Simulation summary

NaLi3S4 [C222] was studied in r2SCAN, where its formation energy from the elements equals -1.00 eV per atom.
HfCoIn5 [P4/mmm] was studied in HSE06, where its density of states within about 0.4 eV of the Fermi energy equals 0.357 states/eV per atom.
Within vdW-DF3-opt2, Al4PN3 [Pm-3m] is found to have a conduction-band effective mass of 0.25 mₑ.
The (100) surface of PuPd2Si2 [I4/mmm] (4.0 Å film) was studied in PBEsol (remark: not the ground state), where its work function φ equals 4.22 eV.